Simulation summary

1. Ta3Pd2 in I4/mmm, Au substituting for Pd, 10% Au: DFT-PBEsol density of electronic states g(E) within roughly 0.4 eV on either side of the Fermi level 0.715 states/eV per atom
2. HfZr$_{4}$TiN$_{6}$ in Pm, B atom occupying a N lattice site (next to 2 Ti and 4 Zr), 1 in 12: DFT-HSE06 density of electronic states g(E) within roughly 0.4 eV on either side of the Fermi level 0.271 states/eV per atom
3. AgMnSnSe$_{4}$ in Imma, neutral Mn-site vacancy, 28-atom cell: DFT-PBEsol density of electronic states g(E) within roughly 0.4 eV on either side of the Fermi level 0.490 states/eV per atom, near-E$_{F}$ spin polarization -10.11 %, net spin magnetisation per cell 8.193 Bohr magnetons, maximum local spin moment 2.941 Bohr magnetons
4. La3Pd2NiSn3 in P31m, Ga substituting for Sn, 1 in 9: DFT-PBEsol density of electronic states g(E) within roughly 0.4 eV on either side of the Fermi level 0.407 states/eV per atom
5. Mg2FeO4 in Fddd, neutral O interstitial, 28-atom cell: revTPSS density of electronic states g(E) within roughly 0.4 eV on either side of the Fermi level 0.337 states/eV per atom, near-E$_{F}$ spin polarization 94.59 %, net spin magnetisation per cell 16 Bohr magnetons, maximum local spin moment 3.472 Bohr magnetons
6. MoRh$_{2}$Co in Pmm2: DFT-HSE06 density of electronic states g(E) within roughly 0.4 eV on either side of the Fermi level 0.571 states/eV per atom, near-E$_{F}$ spin polarization 3.26 %, maximum local spin moment 2.218 Bohr magnetons
7. MgSc2InN in P4/mmm, O substituting for N, 1 in 8: DFT (LDA) density of electronic states g(E) within roughly 0.4 eV on either side of the Fermi level 0.272 states/eV per atom
8. ZrIrCo$_{4}$ in F$\bar{4}$3m: DFT-HSE06 density of electronic states g(E) within roughly 0.4 eV on either side of the Fermi level 0.636 states/eV per atom, near-E$_{F}$ spin polarization -36.77 %, maximum local spin moment 2.179 Bohr magnetons